[transition-state theory on r2SCAN+rVV10 (no better than guessing on published processes)] clean TiN(100) versus NH2/NH-terminated amorphous Si3N4 (4.3 and 4.3 nm⁻², respectively), initial uptake of bis(ethylcyclopentadienyl)ruthenium after the inhibitor N,N-dimethylaniline (100 Pa; a layer with a one-molecule gap in each cell wherever it stays), at 10 Pa precursor (remark: this method missed its lab check on sticking probabilities; first steps on ideal surfaces, not a film's selectivity; one patch of a glass that a learned potential made; the slab has a lower form; this approach missed its lab check on selectivity): log10 of the uptake rate on TiN(100) over that on Si3N4 (350 °C) = 4.3